Simulation summary

| Formula | System | Functional | Remark | Result |
|---|---|---|---|---|
| InGaZnO4 (amorphous, quench rate = 3 K/ps) | O vacancy (charge +1; the missing O was bonded to 2 In and 1 Zn; nearest metals Zn at 1.9 Å, In at 2.0 Å, In at 2.0 Å, Ga at 3.3 Å and Zn at 3.6 Å) | HSE06 on r2SCAN geometries | not checked against measurements; a learned potential made the glass; this form is never the stable one in HSE06 | rms width of the whole ESR spectrum from In, Ga and H hyperfine coupling 212.4 mT; RMS field spread σB of the whole In, Ga and H EPR hyperfine pattern about its center of gravity (largest single-nucleus contribution excluded) 140.6 mT; normalized participation ratio of the spin density (~170-atom cell) 0.070 |
| a-InGaZnO (In:Ga:Zn = 1:3:6) | O vacancy (charge +1; the missing O was bonded to 1 Ga and 3 Zn; nearest metals Ga at 1.8 Å, Zn at 1.9 Å, Zn at 2.1 Å, Zn at 2.6 Å and Zn at 3.3 Å) | HSE06 on r2SCAN geometries | not checked against measurements; a learned potential made the glass; this form is never the stable one in HSE06 | rms width of the whole ESR spectrum from In, Ga and H hyperfine coupling 23.3 mT; RMS field spread σB of the whole In, Ga and H EPR hyperfine pattern about its center of gravity (largest single-nucleus contribution excluded) 2.1 mT; normalized participation ratio of the spin density (~150-atom cell) 0.067 |